Computed values

- organosilicate glass (SiCOH) with one methyl group to each Si (modelled as Si22C22O33H66), one CO molecule, at one cell's lowest site, centred 2.07 Å from the nearest atom of the undisturbed glass, closest contact O to H 2.52 Å, at rest: r2SCAN+rVV10 (remark: the glass is a bond-switching model) harmonic vibrational frequency of the guest's highest mode with the glass atoms frozen 2180 cm^-1, 2nd highest harmonic frequency of the guest (host atoms fixed) 120 cm^-1, 3rd highest harmonic frequency of the guest (host atoms fixed) 110 cm^-1, 4th highest guest harmonic frequency in the frozen-host approximation 90 cm^-1, 5th highest guest harmonic frequency in the frozen-host approximation 80 cm^-1, 6th highest guest harmonic frequency in the frozen-host approximation 50 cm^-1
- cation-codoped polar orthorhombic Hf0.5Zr0.5O2 containing Sc (12.5% of cation sites) and Ta (12.5% of cation sites), 0 GPa, one Hf12Zr12Sc4Ta4O64 quasirandom supercell, spatially uniform +P to −P switching, cross-plane oxygen motion through Pbcm: PBEsol (remark: not checked against measurements) ferroelectric switching energy barrier 142.0 meV per formula unit, energy of the switched state relative to the initial state, with the dopant sites unchanged 0.6 meV per formula unit, half the switched polarization along c 67.5 μC cm⁻²
- a-Al2O3 slab with 7.2 surface OH per nm², MoOF4 adsorbed on a full inhibitor layer of (dimethylamino)trimethylsilane (bound by SiMe3(NMe2) + H* → SiC3H9* + C2H7N; 2.7 per nm²), surface cell area 1.11 nm², p = 10 Pa: transition-state theory on optB88-vdW//r2SCAN+rVV10 (remark: not checked against measurements; one patch of a glass that a learned potential made; the slab has a lower form; with estimated vibrations) common logarithm of the fraction of sites occupied by the intact molecule at equilibrium at 400 °C, disregarding reactions -7.8
- amorphous-phase InGaZnO4, reaction In-O + H2O → In-OH + H-O of one molecule with one In-O bond, at one 2.27 Å bond picked as typical, with the attacked In bonded to 6 O, and the leaving O to 2 Ga, 1 Zn and 1 In at angles of 95°, 96° and 96° to the bond: rev-vdW-DF2 on r2SCAN+rVV10 geometries (remark: not checked against measurements; a learned potential made the glass; other bonds change too; the search is unsure in glasses with a metal) pre-reactive complex energy relative to the separated reactants (free molecule and empty glass) 0.43 eV
- diffusion of the Al vacancy in bulk CsCl-type IrAl: PBEsol (remark: not checked against measurements) migration activation energy 2.45 eV
- Mo2O2Cl8(s), molecular crystal, space group P-1, Z = 1 in the primitive cell: r2SCAN-D4//rev-vdW-DF2 (remark: the same calculation in rev-vdW-DF2 missed its lab check on differences between like compounds; melting and decomposition are ignored) log10 of the vapor pressure in Pa at -25 °C 1.7, log10 of the vapor pressure in Pa at 25 °C 3.9, log10 of the vapor pressure in Pa at 75 °C 5.4, sublimation temperature at 1 Torr vapor pressure 257 K
- α-quartz silicon(IV) oxide, defect pair of a Li interstitial and C at the Si position (Li(i)–C(Si)), charge -1, atom: Li with 3 O at 1.74 to 2.32 Å, part of the defect: r2SCAN ΔSCF (remark: such values missed their lab check, which had only other elements) ΔEB(Li 1s) relative to Li_i (q = +1) -4.29 eV, initial-state Li 1s binding-energy shift with respect to the Li interstitial with charge +1 -4.31 eV, final-state contribution to the Li 1s core-level shift relative to interstitial Li in charge state +1 0.02 eV
- gaseous RuF3⁻, anion of: ruthenium trifluoride: ωB97M-V//ωB97X-D3(BJ) ground-state 2S + 1 value 5
- surface dissociation step Ti(NH)I3* + * → Ti(NH)I2* + I* on N/Ti-terminated TiN(100): RPBE//rev-vdW-DF2 (remark: this method puts whole depositions too far uphill) surface reaction energy ΔE, each adsorbate in its own cell 0.03 eV
- gas-phase dissociative electron attachment e⁻ + CH2CHO → CH2=C=O + H⁻, parent molecule: vinoxy radical: ωB97M-V//ωB97X-D3(BJ) (remark: not checked against measurements) Eth (thermochemical, 0 K) 0.72 eV
- breakdown of COH already adsorbed on ruthenium (0001) into OH* and adsorbed C: optB88-vdW//rev-vdW-DF2 (remark: the same calculation in rev-vdW-DF2 missed its lab check) barrier height from the adsorbed reactant to the transition state 1.13 eV
- gaseous GaH3(NHMe2), name: (dimethylamine)trihydridogallium: binary-encounter-Bethe (BEB) theory on Hartree-Fock orbitals with an ωB97M-V threshold (remark: not checked against measurements) electron-impact total ionization cross section (TICS) at 10 eV 0.0495 Å², electron-impact total ionization cross section (TICS) at 12 eV 0.760 Å², electron-impact total ionization cross section (TICS) at 15 eV 1.95 Å², electron-impact total ionization cross section (TICS) at 20 eV 4.49 Å², electron-impact total ionization cross section (TICS) at 30 eV 8.28 Å², electron-impact total ionization cross section (TICS) at 50 eV 11.4 Å²
- fluorine impurity at the CSL Σ3 (112)[1-10] symmetric tilt boundary in face-centred cubic copper, one impurity atom per 0.63 nm²: PBEsol (remark: the same calculation in r2SCAN missed its lab check) E_seg at the most favorable segregation site, relative to a substitutional site in bulk Cu (negative if bound) -0.41 eV
- monoclinic zirconium oxide, Sn at the Zr position (Sn(Zr)), charge -2, atom: Sn with 7 O at 2.14 to 2.60 Å, part of the defect: r2SCAN ΔSCF (remark: such values missed their lab check, which had only other elements) Sn 3d core-level shift with respect to Sn_Zr in the 0 charge state -2.23 eV, Sn 3d BE shift due to initial-state effects, relative to the Sn-on-Zr defect at q = 0 -2.01 eV, final-state relaxation contribution to the Sn 3d BE shift (reference: Sn on the Zr sublattice at charge 0) -0.22 eV
- bare Si(100) slab with p(2×2) dimer buckling, N atom (bonded to 3 Si of the surface) of reacted NF3 (split into N (on Si) and 3 × F (on Si)), adsorbate coverage of 0.85 per nm²: r2SCAN ΔSCF on r2SCAN+rVV10 geometries (remark: not checked against measurements; other products may be lower) ΔBE(N 1s) vs. gas-phase NF3 (reference N bonded to 3 F) -11.81 eV, initial-state component of the N 1s binding energy shift with respect to N coordinated by 3 F atoms in gaseous NF3 -7.58 eV, final-state contribution to the N 1s core-level shift relative to N bonded to 3 F in gas-phase NF3 -4.23 eV
- regular Al-O bond near the interface of amorphous Al2O3 on bixbyite In2O3(001), 2.8 Å into the amorphous Al2O3 from interface 1, total charge 0, reaction: Al-O + H2 → Al-H + H-O: r2SCAN+rVV10 (remark: one path at one site in one model; the bonds that change differ from those named; not checked against measurements) initial-state energy relative to the isolated neutral site and gas-phase H2 0.92 eV, ETS − E(site⁰) − E(H2, gas) 1.75 eV, final-state energy, EFS, with the bare neutral site and H2 in the gas phase as the energy zero 1.13 eV
- bond cleavage in gaseous AsCl2Br⁻ yielding AsClBr⁻ and a neutral Cl atom: ωB97M-V//ωB97X-D3(BJ) (remark: not checked against measurements; a ground state's spin is unsure) 0 K dissociation energy 3.16 eV
- a-HfO2 slab with 6.7 surface OH per nm², reaction O-H* + Hf(NMe2)4 → O-Hf(NMe2)3* + HNMe2 (Hf(NMe2)4 = tetrakis(dimethylamido)hafnium) at a full inhibitor layer of butylphosphonic acid (bound by BuPO3H2 + OH* → PC4H10O3* + H2O; 3.3 per nm²), surface cell area 1.19 nm², p = 10 Pa: transition-state theory on ωB97M-V//r2SCAN+rVV10 (remark: not checked against measurements; from a constrained structure, not a true saddle; one patch of a glass that a learned potential made; with estimated vibrations) log10 of the net rate per site in s⁻¹ at 150 °C, for this reaction in the absence of competing ones -20.0, log10 of the net rate per site in s⁻¹ at 250 °C, for this reaction in the absence of competing ones -17.6, log10 of the net rate per site in s⁻¹ at 350 °C, for this reaction in the absence of competing ones -15.9
- the gas-phase dissociative electron attachment e⁻ + TiF3(NMe2) → TiF2(NMe2) + F⁻: PBE0-D3(BJ)//ωB97X-D3(BJ) (remark: not checked against measurements) Eth (thermochemical, 0 K) 2.49 eV
- 4H-metallic silver: RPBE + Boltzmann transport EMFP at 295 K, ∥ a (ρλ product / phonon-limited resistivity) 37.5 nm, electron mean free path λ along c at 295 K, from the ρλ product and the phonon-limited resistivity 39.9 nm, λe along a (current-weighted, T = 295 K) 38.8 nm, current-weighted electron mean free path along the c axis at 295 K 40.6 nm
- (Ca, Ti) co-doped layered hexagonal GaN with 16.7% Ca and 16.7% Ti on the cation sites, layers held flat, σ = 0, single SQS configuration, Ga32Ca8Ti8N48: r2SCAN+rVV10 effective number of nearest neighbors of N 3.7, mean bond distance of N to its bonded neighbours 2.003 Å
- 4H-carborundum, Mg at the Si position (Mg(Si)), site 2a, first coordination shell 4 × C, average site–C distance 1.88 Å: r2SCAN nearest-neighbour Mg–C distance, charge state -1 2.06 Å, Mg dopant offset from the lattice site at q = -1 0.04 Å
- monolayer PtSe2 on a polar monolayer of α-In2Se3-type Ga2Se3, 1×1 on 1×1 cells, the polar layer strained to fit, the polar layer's dipole away from PtSe2, which lies on its sixfold side: HSE06 on r2SCAN+rVV10 geometries (remark: not checked against measurements) vacuum-aligned VBM at Γ (upper-side vacuum) -6.109 eV, proportion of the valence-band-edge state localised in layer 1 from the bottom 0.00 %, proportion of the valence-band-edge state localised in layer 2 from the bottom 100 %, CBM energy at the M point referenced to the top-surface vacuum level -4.731 eV, proportion of the conduction-band-edge state localised in layer 1 from the bottom 95 %, proportion of the conduction-band-edge state localised in layer 2 from the bottom 5 %
- IrO3 adsorbed on the Ir(211) surface: detailed balance with unit sticking on rev-vdW-DF2 (remark: this method missed its lab check on binding energies) desorption rate constant at 200 °C, log10(k/s⁻¹) -29.2, desorption rate constant at 300 °C, log10(k/s⁻¹) -21.0, desorption rate constant at 400 °C, log10(k/s⁻¹) -15.3
- gaseous Al(CH2CHCH2)Cl2: ωB97X-D3(BJ) electric dipole moment 2.80 D
- Al at the coincidence interface of Ru(0001) with Al-terminated α-Al2O3(0001), areal solute density 1/0.76 nm⁻², commensurate 3:1 surface cells, θ = 30°, ε(Al2O3) = -1.6%, -1.6%: RPBE (remark: the same calculation in r2SCAN missed its lab check; an idealized interface, with no sites tried inside the Al2O3; the cell's two interfaces act on each other across the thin layer) change in ideal work of separation per segregant atom, Rice-Wang thermodynamic model, segregant on the Ru fracture surface (negative if embrittling) -0.29 eV
- hydrogenated amorphous silicon nitride (SiN:H) with 20% H (modelled as Si44N62H26), reaction Si-N + H2O → Si-OH + H-N of one molecule with one Si-N bond, at one 1.71 Å bond picked as typical, with the attacked Si bonded to 4 N, and the leaving N to 3 Si at angles of 111° and 131° to the bond, in the product: r2SCAN+rVV10 (remark: the glass is a bond-switching model; other bonds change too; the attacked bond doesn't fully break) interatomic distance from the attacked Si center to the leaving-group N 1.86 Å, separation between the Si under attack and the incoming molecule's O 1.88 Å, separation of the migrating hydrogen from the molecule-derived oxygen 2.12 Å, leaving N–transferred H separation 1.05 Å
- the gas-phase dissociation CF3OCF3 → CF3O + CF3, parent molecule: bis(trifluoromethyl) ether: PBE0-D3(BJ)//ωB97X-D3(BJ) (remark: not checked against measurements) bond dissociation energy D_0 4.31 eV
- SeF3 + F⁻ channel of DEA to gaseous SeF4: B2GP-PLYP-D3(BJ)//ωB97X-D3(BJ) (remark: not checked against measurements) Eth (thermochemical, 0 K) 0.44 eV
- the gas-phase dissociative ionization e⁻ + GeCl3Br → GeCl2Br + Cl⁺ + 2 e⁻: CCSD(T)//ωB97X-D3(BJ) (remark: not checked against measurements) Eth (thermochemical, 0 K) 16.68 eV
- a-In–Ga–Zn–O with cation ratio In:Ga:Zn = 10:1:1, O atom (neighbours Ga at 1.89 Å (which has 4 O), Zn at 2.17 Å (4 O), In at 2.18 Å (5 O), In at 2.32 Å (5 O); 2.42 Å from the defect) at an O vacancy (charge +2; the missing O was bonded to 2 In, 1 Ga and 1 Zn; nearest metals Zn at 1.9 Å, In at 2.3 Å, In at 2.5 Å, Ga at 2.5 Å and Ga at 3.6 Å), broadening of 1 eV, energy axis shifted so the ZnO peak matches experiment: r2SCAN with half a core hole (remark: such values missed their lab check; a learned potential made the glass) O K-edge onset energy (σ = 0.25 Mb) 531.47 eV, O K-edge XAS centroid (528–548 eV) 538.44 eV, O K-edge XANES peak energy (peak 1 of 3) 534.3 eV, O K-edge absorption peak energy (2nd of 3 peaks) 537.4 eV, energy of the 3rd of 3 peaks in the O K-edge XAS spectrum 540.1 eV
- a-InZnO (In:Zn = 1:1), O atom (bonded to 3 In and 1 Zn; 3.42 Å from the defect) at interstitial H (charge +1; as a hydroxyl; nearest metals Zn at 2.4 Å, Zn at 2.6 Å, In at 2.6 Å, In at 2.8 Å and In at 3.0 Å): LAK on r2SCAN geometries (remark: such values missed their lab check; a learned potential made the glass; the sign means little, as η is near 1) electric quadrupole coupling constant C_Q of the O-17 nucleus 2.14 MHz